DFT results

According to r²SCAN+U, monoclinic Cr1 Li1 Ni1 O3 (C2/m) has a heat of formation of -2.00 eV/atom.

At the r²SCAN+D4 level, trigonal Ag1 Se4 Zr2 (P-3m1) shows a heat of formation of -1.23 eV/atom.

According to DFT-PBE, infinite-layer SrFeO2 (P4/mmm) has a heat of formation of -1.92 eV/atom.

At the DFT-r2SCAN level, trigonal Ba2 Lu2 O9 Ra1 U1 (P-3m1) shows a heat of formation of -3.49 eV/atom.

According to DFT-r2SCAN, monoclinic B1 F2 N2 P1 (P21) has a heat of formation of -1.69 eV/atom.

At the DFT-PBE level, cubic Bi4 Ni3 Zr3 (I-43d) (no spin) shows a heat of formation of -0.34 eV/atom.

At the DFT-r2SCAN level, orthorhombic F1 Hf1 N2 Y1 (Pna21) shows a heat of formation of -2.48 eV/atom.

According to DFT-r2SCAN, Li7N2F (R-3m) has a heat of formation of -0.92 eV/atom.

At the r²SCAN+U level, monoclinic Fe1 O6 Pd1 Ra2 (C2/m) shows a heat of formation of -1.88 eV/atom.

At the DFT-r2SCAN level, cubic Cs2 F6 Rb1 Y1 (Fm-3m) shows a heat of formation of -3.57 eV/atom.

According to r²SCAN+rVV10, Na2CdSnSe4 (Pc) has a heat of formation of -0.86 eV/atom.

According to DFT-r2SCAN, tetragonal Li1 Ni3 O4 (I4/mmm) has a heat of formation of -1.33 eV/atom.

At the DFT-r2SCAN level, hexagonal B3 O6 Si1 (P-6) shows a heat of formation of -2.50 eV/atom.

At the DFT-PBE level, hexagonal Br2 K3 Te1 (P-62m) shows a heat of formation of -1.41 eV/atom.

According to DFT-HSE06, tetragonal Ba1 Hf2 O6 Sr1 (I-42m) has a heat of formation of -3.45 eV/atom.

At the HSEsol level, tetragonal Ag1 Ga1 P4 Si2 (I-42m) shows a heat of formation of -0.21 eV/atom.

At the r²SCAN+rVV10 level, IrBi2 (P21/c) shows a heat of formation of -0.06 eV/atom.

At the DFT-r2SCAN level, monoclinic Ag2 Cd1 Lu2 S5 (C2/m) shows a heat of formation of -1.32 eV/atom.

According to r²SCAN+rVV10, hexagonal Cu1 Te3 Tl2 Y1 (P63/mmc) has a heat of formation of -0.78 eV/atom.

According to r²SCAN+rVV10, monoclinic Cl3 Y1 (C2/m) has a heat of formation of -2.68 eV/atom. When it is measured, the formation enthalpy is -1000 kJ/mol (single crystal, 298 K).

According to r²SCAN+rVV10, trigonal La2 Rb2 S6 Ti1 (P-31m) has a heat of formation of -1.88 eV/atom.

At the DFT-r2SCAN level, LiTmF4 (I41/a) shows a heat of formation of -4.11 eV/atom.

According to r²SCAN+U, Li4VO2F3 (C2/m) has a heat of formation of -2.87 eV/atom.

At the DFT-r2SCAN level, monoclinic Ba2 Ce1 Lu1 O6 (Pm) shows a heat of formation of -3.21 eV/atom.